Computed values

Q: What does r2SCAN+rVV10 give for CsTlPbS2 [C2/m]?
A: The electron effective mass at 2° from c* is 0.21 m0, the m_e* at 2° from a is 0.97 m0 and the b-axis electron effective mass is 1.9 m0.

Q: What does r2SCAN+rVV10 give for monoclinic LiGa(NH₂)₄ [P2₁/c]?
A: The b-axis electron effective mass is 0.48 m0 and the conduction-band effective mass normal to that direction is 0.46 m0.